With r2SCAN, we obtain for Ca6HfS8 (Fm-3m) a conduction-band effective mass of 0.57 m₀.

Calculations on SnGeSi4 (Imm2) with mBJ yield a conduction-band effective mass of 0.32 m₀.

Calculations on Ca1 Cu2 S4 Si1 (I-42m, No. 121) with r2SCAN+D3(BJ)-ATM yield a conduction-band effective mass of 0.80 m₀.

With r2SCAN+rVV10, we obtain for Se1 Sn1 Te1 Zn1 (P63mc, No. 186) a conduction-band effective mass of 0.47 m₀.

Calculations on Au2 F6 Ti1 (P-31m, No. 162) with AM05 yield a conduction-band effective mass of 0.74 m₀.

Calculations on TlSnBr3 (R-3) with rVV10 (remark: doubtful) yield a conduction-band effective mass of 0.70 m₀.

Calculations on Li1 Na1 Se1 (P4/nmm, No. 129) with LDA yield a conduction-band effective mass of 0.23 m₀.

Calculations on Ba2FeSbO6 (Fm-3m) with r2SCAN-L (remark: not the ground state) yield a conduction-band effective mass of 0.59 m₀.